Ca2NiN2 [I4/mmm] by DFT (r2SCAN) -> formation energy -0.85 eV/atom
Cd3ZnS4 [P3m1] by DFT (r2SCAN) -> formation energy -0.84 eV/atom
W₂InGaO₈ [Imm2, no. 44] by r²SCAN+rVV10 -> formation energy -2.05 eV/atom
TaSiAs [P4/nmm, no. 129] by r²SCAN+SOC -> formation energy -0.55 eV/atom